First-principles data

| Crystal | Space group | Case | Theory | E_vac − EF [eV] |
|---|---|---|---|---|
| NbTe6Zr2 | No. 12 | free-standing 2D crystal, 1 monolayer | r²SCAN+D3(BJ) | 4.80 |